Computed values

Calculations on the (101) facet of neodymium iridium silicide NdIr2Si2 [P4/nmm] with r2SCAN yield an E_surf of 1.81 J/m2. Calculations on the (001) facet of molybdenum iridium boride MoIrB [Pnma] with r2SCAN yield an E_surf of 2.93 J/m2. Calculations on the (101) facet of As23Se2S24Br23 [P1] with r2SCAN+rVV10 yield an E_surf of 0.18 J/m2. Calculations on the (111) surface of Rh2As [Fm-3m] with r2SCAN yield an E_surf of 1.56 J/m2.